CoFe2MnNi2Pd2 (Pmmm, #47), superlattice period 1 + 1
functional: PBEsol
avg. distance from Mn to its 12 NNs: 2.587 Å

Fe4MnPd2Pt (Pmmm, #47), superlattice period 1 + 1
functional: PBEsol
avg. distance from Mn to its 12 NNs: 2.577 Å